According to r2SCAN+rVV10 with HSE06 band edges, the Ba3MgNb2O9(11-20) [P-3m1]/GaAs(110) [F-43m] interface has a valence band offset E_v(Ba3MgNb2O9) − E_v(GaAs) of -3.56 eV and a conduction band offset E_c(Ba3MgNb2O9) − E_c(GaAs) of -0.609 eV.
At the r2SCAN+rVV10 level, a film of Y2SiO5(20-1) [C2/c] on CuBS2(110) [I-42d] shows a work of separation of 0.793 J/m², a minimum distance across the interface d_min of 1.39 angstrom and an interfacial dipole energy of -0.834 eV.
At the r2SCAN+rVV10 level, a film of WP2(021) [Cmc2_1] on PdS2(001) [Pbca] (remark: this method failed a lab check: work of separation) shows a work of separation of 0.451 J/m².
At the r²SCAN level, the a-ZrO2/Pd3Au interface (remark: a learned potential made the glass; this method failed a lab check: effective work function on HfO₂) shows an effective work function of 4.98 eV.
According to r2SCAN+rVV10 with HSE06 band edges, the MgTe(11-20) [P6_3mc]/Cu2ZnSnS4(001) [I-4] interface has a valence band offset E_v(MgTe) − E_v(Cu2ZnSnS4) of 0.374 eV and a conduction band offset E_c(MgTe) − E_c(Cu2ZnSnS4) of 2.16 eV.
At the r2SCAN+rVV10 with HSE06 band edges level, P63/mmc Hf(0001) on F-43m GaP(110) (remark: this method failed a lab check: a barrier's change between two metals on one substrate) shows a Schottky barrier height for electrons of 1.08 eV and a Schottky barrier height for holes of 1.13 eV.
At the r²SCAN level, Be2Ge2SbP3 (space group C2) shows an average volume per atom of 19.3 A^3/atom.
At the r2SCAN+rVV10 with HSE06 band edges level, the GeO2(10-10) [P3_121]/Al6Ge5(10-11) [R-3c] interface shows a valence band offset E_v(GeO2) − E_v(Al6Ge5) of -4.42 eV and a conduction band offset E_c(GeO2) − E_c(Al6Ge5) of 0.200 eV.
At the r²SCAN level, Zr5Ti3N8 (space group R-3m) shows a net magnetization of 0.00 μB per atom.
According to r2SCAN+rVV10 with HSE06 band edges, WS2(0001) [P6_3/mmc] with a Sm(0001) [P6_3/mmc] overlayer (remark: this method failed a lab check: a barrier's change between two metals on one substrate; 4f levels left out) has a Schottky barrier height for electrons of 0.535 eV and a Schottky barrier height for holes of 0.969 eV.
According to r2SCAN+rVV10, a film of B6O(01-12) [R-3m] on BiGaO3(001) [Pcca] has a work of separation of 2.50 J/m², a minimum distance across the interface d_min of 1.42 angstrom and an interfacial dipole energy of 0.310 eV.
According to r2SCAN+rVV10 with HSE06 band edges, Pnma Sb2S3(100) on Fm-3m BaF2(110), fit 2 has a valence band offset E_v(Sb2S3) − E_v(BaF2) of 3.62 eV and a conduction band offset E_c(Sb2S3) − E_c(BaF2) of -3.43 eV.
According to r2SCAN+rVV10, a film of Na(110) [Im-3m] on Ti2AlN(10-10) [P6_3/mmc], lattice match 3 has a work of separation of 0.781 J/m², a minimum distance across the interface d_min of 2.74 angstrom and a V_CPD of -1.06 eV.
According to r2SCAN+rVV10 with HSE06 band edges, P42/m PdS(110) on I41/amd HfSiO4(101) has a valence band offset E_v(PdS) − E_v(HfSiO4) of 0.658 eV and a conduction band offset E_c(PdS) − E_c(HfSiO4) of -5.75 eV.
According to r2SCAN+rVV10 with HSE06 band edges, In2Se3-tet on MgPSe3 has a conduction band offset E_c(In2Se3-tet) − E_c(MgPSe3) of -0.433 eV.
According to r2SCAN+rVV10 with HSE06 band edges, a CuPd(110)/A-type sesquioxide-structured La2O3(0001) stack has a Schottky barrier height for electrons of 2.72 eV.
At the r2SCAN+rVV10 level, Pm-3m TiRe(100) on I-4 ZnIn2Te4(100) (remark: this method failed a lab check: work of separation) shows a work of separation of 2.55 J/m².
According to r2SCAN+rVV10, a film of Mo(111) [Im-3m] on Ba4Sb2O(001) [I4/mmm] has a minimum distance across the interface d_min of 2.88 angstrom and an interfacial dipole energy of 1.47 eV.
According to r2SCAN+rVV10, MnN (space group F-43m) has a net magnetization of 0.00 μB per atom.
According to r2SCAN+rVV10, F-43m ZnS(110) on P21/m ZrSe3(001), fit 2 has a work of separation of 0.226 J/m², a minimum distance across the interface d_min of 3.38 angstrom and an interfacial dipole energy of 0.118 eV.
At the r2SCAN+rVV10 level, a film of Ti3SiC2(0001) [P6_3/mmc] on La2O3(0001) [P-3m1] shows a minimum distance across the interface d_min of 2.08 angstrom and an interfacial dipole energy of 3.03 eV.
According to r2SCAN+rVV10, a film of BeSe(100) [F-43m] on CaO(100) [Fm-3m] has a work of separation of 1.32 J/m², a minimum distance across the interface d_min of 1.54 angstrom and an interfacial dipole energy of 3.20 eV.
At the r2SCAN+rVV10 level, a film of ScAl3C3(0001) [P6_3/mmc] on InGaO3(0001) [P6_3/mmc] shows a work of separation of 3.02 J/m², a minimum distance across the interface d_min of 2.03 angstrom and an interfacial dipole energy of -2.53 eV.
At the r2SCAN+rVV10 level, a film of Ba3In2O6(001) [I4/mmm] on CdTe(100) [F-43m] shows a work of separation of 0.583 J/m², a minimum distance across the interface d_min of 2.19 angstrom and an interfacial dipole energy of -1.89 eV.